Computed values

ZrSeHI, atomically thin sheet, parallel-stacked bilayer, Se on top of Zr
functional: HSEsol
remark: doubtful
VBM depth below vacuum: 3.33 eV

cadmium(II) bromide (CdBr2), atomically thin sheet
functional: HSE06@PBE
VBM depth below vacuum: 7.99 eV

SrH2S2, atomically thin sheet, parallel-stacked bilayer, H on top of Sr
functional: r2SCAN+D3(BJ)
VBM depth below vacuum: 5.46 eV

ordered In0.5Ga0.5Se, atomically thin sheet, bilayer, 180° twist, Se on top of Se
functional: SCAN
remark: doubtful
VBM depth below vacuum: 5.66 eV

PbAt2, atomically thin sheet
functional: r2SCAN+rVV10
VBM depth below vacuum: 6.10 eV

GaAlSeS, sheet, two layers, parallel, Se over Se
functional: r2SCAN+D3(BJ)
remark: doubtful
VBM depth below vacuum: 5.10 eV

SnHgSe2, atomically thin sheet, parallel-stacked bilayer, Se on top of Se
functional: r2SCAN+D3(BJ)
remark: doubtful
VBM depth below vacuum: 4.25 eV

CaTlSCl, sheet, two layers, parallel, Tl over Cl
functional: LDA
remark: doubtful
VBM depth below vacuum: 7.17 eV